| crystal | symmetry | system | functional | calculated band-gap energy [eV] | experiment |
|---|---|---|---|---|---|
| ordered SnSe0.5Te0.5 | P21/m, no. 11 | - | HSE06 | 0.88 | - |
| Sc2F3Cl3 | P-6m2, no. 187 | - | BLYP | 2.08 | - |
| ordered Ga0.5Al0.5N | P3m1, no. 156 | -2.4% biaxial strain in the (10-10) plane, other dimensions held | HSE06@PBE | 4.23 | - |
| B1 ScN | - | - | MS2 | 0.25 | band gap 0.9 eV |